DFT results

[r2SCAN] europium aluminum hydride Eu2AlH7 (C2/c): field gradient Vzz (Al) = 0.89 ×10²¹ V/m², field gradient's asymmetry (Al) = 0.47, quadrupole coupling size (Al) = 3.15 MHz, highest NQR line (Al) = 0.909 MHz
[r2SCAN] In7RhGeO8 (F-43m): bulk over shear modulus = 2.49, longitudinal sound speed = 5.30 km/s, transverse sound speed = 2.71 km/s, mean sound speed = 3.03 km/s, Debye temperature = 363 K, minimum lattice thermal conductivity = 0.97 W/(m K)
[r2SCAN shifted to the HSE06 gap] zirconium nickel arsenide Zr3Ni4As4 (I-42m): refractive index at long wavelengths = 4.09, electronic permittivity = 16.7, refractive index at 589 nm = 4.48, birefringence at long wavelengths = 0.042, birefringence at 589 nm = 0.194, onset of direct absorption at 1 per μm = 1.23 eV
[r2SCAN] Ag6Al5 intermetallic (P1): reflectance (450 nm) = 70 %, reflectance (550 nm) = 75 %, reflectance (633 nm) = 78 %, reflectance (650 nm) = 78 %
[r2SCAN+U] K2NiP2O6 (R-3m): field gradient Vzz (K) = 1.89 ×10²¹ V/m², field gradient's asymmetry (K) = 0.00, quadrupole coupling size (K) = 2.76 MHz, highest NQR line (K) = 1.38 MHz, field gradient Vzz (Ni) = 0.059 ×10²¹ V/m², field gradient's asymmetry (Ni) = 0.00
[r2SCAN] Na2HfSeS2 (C2/m): field gradient Vzz (Hf) = 2.53 ×10²¹ V/m², field gradient's asymmetry (Hf) = 0.06, quadrupole coupling size (Hf) = 206 MHz, highest NQR line (Hf) = 44.2 MHz, field gradient Vzz (Se) = -5.50 ×10²¹ V/m², field gradient's asymmetry (Se) = 0.33
[HSE06] Ag4Te3Se2 (C2/m): theoretical band gap = 0.00 eV
[r2SCAN+rVV10] VSbTe4 (C2/m): shear modulus = 13.9 GPa, Young's modulus = 36.2 GPa, Poisson ratio = 0.31, density = 6.31 g/cm³, hydrostatic bulk modulus = 27.0 GPa, universal anisotropy index = 2.9
[r2SCAN+rVV10] YbCd(OH)2Br2 (P3m1): unscreened plasma energy of free electrons = 0.94 eV, least unscreened plasma energy over polarisations = 0.28 eV, lowest plasmon = 0.85 eV, width of clear window above plasmon = 0.00 eV, sunlight absorbed by an opaque piece = 88 %, daylight through a 10 nm film = 88 %
[r2SCAN] Pd2ZnAl2 (P4/mbm): mean Bader charge (Pd) = -1.94 e, mean Bader charge (Zn) = 0.28 e, mean Bader charge (Al) = 1.80 e
[HSE06] MoSeCl3 (C2/c): sizes of the largest moments within atomic spheres (Mo) = 1.24 μB
[r2SCAN] Y4Mg3Co intermetallic (P4/mmm): formation energy = -0.11 eV/atom
[r2SCAN] BaIn7Sn5 intermetallic (Imm2), 119Sn Mössbauer effect: mean isomer shift against CaSnO3 or SnO2 = 2.72 mm/s
[r2SCAN shifted to the HSE06 gap] barium copper palladium fluoride BaCuPd2F8 (P-1): refractive index at 589 nm (at 37° from c) = 1.67, refractive index at 589 nm (at 38° from b) = 1.82, refractive index at 589 nm (at 51° from a) = 1.88
[r2SCAN] La2Zn3Ga4Sn intermetallic (P-4m2): permittivity at 633 nm (ε1) = -3.2, permittivity at 633 nm (ε2) = 28
[HSE06] Ga2SiSe (I-42d): theoretical least direct gap = 1.85 eV, theoretical band gap with spin-orbit coupling = 1.66 eV